At the transition-state theory on r2SCAN+rVV10 level, the reaction GaCl3 → GaCl2* + Cl* at a full inhibitor layer of butanethiol (bound by BuSH → C4H9S* + ½ H2; 5.9 per nm²), less one molecule per cell, on clean molybdenum (110) surface (A = 1.54 nm², P = 10 Pa) (remark: not checked against measurements; from a constrained structure, not a true saddle; other bonds change too; the inhibitors move aside, over an unknown barrier; the top may be a constrained point on the way into the layer; with estimated vibrations) shows a log10 of the reverse rate constant in s⁻¹ (250 °C) of -13.5. According to transition-state theory on optB88-vdW//r2SCAN+rVV10, the reaction [C2F3O2]* + HfCp(NMe2)3 → NMe2* + [C2F3O2]Hf(C5H5)(NMe2)2* (HfCp(NMe2)3 = (cyclopentadienyl)tris(dimethylamido)hafnium) at a full inhibitor layer of CF3COOH (bound by CF3COOH → C2O2F3* + ½ H2; 6.1 per nm²) on clean copper (111) surface (A = 1.48 nm², P = 10 Pa) (remark: not checked against measurements; a surface atom is drawn up, over an unknown barrier; an unconfirmed saddle; its electronic state is in doubt; with estimated vibrations) has a log10 of the reverse rate constant in s⁻¹ (250 °C) of 6.7. At the transition-state theory on r2SCAN+rVV10 level, the reaction O-H* + MoO2Cl2 → O-MoO2Cl* + HCl on TiN(111) terminated by a full O overlayer where the next N plane would sit, with one H per three O (A = 0.93 nm², P = 10 Pa) (remark: this method missed its lab check on sticking probabilities; the path was followed in a higher electronic state) shows a log10 of the reverse rate constant in s⁻¹ (250 °C) of 7.4 and a log10 of the reaction probability per collision (250 °C) of -1.5. At the transition-state theory on rev-vdW-DF2//r2SCAN+rVV10 level, the reaction [C5H14NSi]* + HfCp2Me2 → Me* + [C5H14NSi]Hf(C5H5)2Me* (HfCp2Me2 = bis(cyclopentadienyl)dimethylhafnium) at a full inhibitor layer of (dimethylamino)trimethylsilane (bound by SiMe3(NMe2) → SiC5H14N* + ½ H2; 2.0 per nm²) on clean tungsten (110) surface (A = 1.48 nm², P = 10 Pa) (remark: not checked against measurements; from a constrained structure, not a true saddle; other bonds change too; with estimated vibrations) shows a log10 of the reverse rate constant in s⁻¹ (250 °C) of -0.6.